DFT results

amorphous HfO2 with 6.7 OH per nm², reaction O-[C4H12NSi]* + MoO2Cl2 → O-MoOCl2(O[C4H12NSi])* at a full inhibitor layer of bis(dimethylamino)dimethylsilane (bound by SiMe2(NMe2)2 + H* → SiC4H12N* + C2H7N; 1.7 per nm²), 1.19 nm² cell, gas at 10 Pa by transition-state theory on HSE06-D3(BJ)//r²SCAN+rVV10 (remark: not checked against measurements; an unconfirmed saddle; one patch of a glass that a learned potential made; the product can fall back, so it assumes a further step that takes 1 s; with estimated vibrations) => common logarithm of the net per-site reaction rate in s⁻¹ at 250 °C, competition from other reactions ignored -11.5, common logarithm of the net per-site reaction rate in s⁻¹ at 400 °C, competition from other reactions ignored -7.3, common logarithm of the net per-site reaction rate in s⁻¹ at 550 °C, competition from other reactions ignored -6.9
a-SiO2 (4.1 OH/nm²), reaction O-[C3H9Si]* + AlH3(NMe3) → O-AlH2(NMe3)* + [C3H9Si]H (AlH3(NMe3) = trihydrido(trimethylamine)aluminium) at a full inhibitor layer of (dimethylamino)trimethylsilane (bound by SiMe3(NMe2) + H* → SiC3H9* + C2H7N; 2.8 per nm²), 10 Pa gas pressure, 1.45 nm² cell by transition-state theory on HSE06-D3(BJ)//r²SCAN+rVV10 (remark: not checked against measurements; one patch of a glass that a learned potential made; the slab has a lower form; with estimated vibrations) => common logarithm of the net per-site reaction rate in s⁻¹ at 150 °C, competition from other reactions ignored -8.6, common logarithm of the net per-site reaction rate in s⁻¹ at 250 °C, competition from other reactions ignored -7.1, common logarithm of the net per-site reaction rate in s⁻¹ at 350 °C, competition from other reactions ignored -6.1
clean TiN(100), reaction Co(CO)3(NO) → O* + C3CoNO3* at a full inhibitor layer of aniline (bound by aniline → C6H6N* + ½ H2; 4.5 per nm²), 10 Pa gas pressure, 1.78 nm² cell by transition-state theory on r²SCAN+rVV10 (remark: not checked against measurements; with estimated vibrations) => common logarithm of the net per-site reaction rate in s⁻¹ at 150 °C, competition from other reactions ignored -22.3, common logarithm of the net per-site reaction rate in s⁻¹ at 250 °C, competition from other reactions ignored -18.5, common logarithm of the net per-site reaction rate in s⁻¹ at 350 °C, competition from other reactions ignored -15.8
bare W(110), reaction AlMe2(OiPr) → AlMe(OiPr)* + Me* (AlMe2(OiPr) = isopropoxodimethylaluminium) at a full inhibitor layer of butanethiol (bound by BuSH → C4H9S* + ½ H2; 6.1 per nm²), 1.48 nm² cell, gas at 10 Pa by transition-state theory on rev-vdW-DF2//r²SCAN+rVV10 (remark: not checked against measurements; a higher saddle may lie on the way; from a constrained structure, not a true saddle; the inhibitors move aside, over an unknown barrier; the product can fall back, so it assumes a further step that takes 1 s; with estimated vibrations) => common logarithm of the net per-site reaction rate in s⁻¹ at 150 °C, competition from other reactions ignored -50.6, common logarithm of the net per-site reaction rate in s⁻¹ at 250 °C, competition from other reactions ignored -43.9, common logarithm of the net per-site reaction rate in s⁻¹ at 350 °C, competition from other reactions ignored -39.4
bare (0001) face of ruthenium, reaction [C8H20NSi]* + Ru(EtCp)2 → EtCp* + [C8H20NSi]Ru(EtCp)* (Ru(EtCp)2 = bis(ethylcyclopentadienyl)ruthenium) at a full inhibitor layer of (tert-butyl)(dimethylamino)dimethylsilane (bound by SiMe2(tBu)(NMe2) → SiC8H20N* + ½ H2; 1.9 per nm²), 10 Pa gas pressure, 1.57 nm² cell by transition-state theory on r²SCAN+rVV10 (remark: not checked against measurements; from a constrained structure, not a true saddle; the final products' energy is unknown; with estimated vibrations) => common logarithm of the net per-site reaction rate in s⁻¹ at 150 °C, competition from other reactions ignored -59.9, common logarithm of the net per-site reaction rate in s⁻¹ at 250 °C, competition from other reactions ignored -48.8, common logarithm of the net per-site reaction rate in s⁻¹ at 350 °C, competition from other reactions ignored -41.2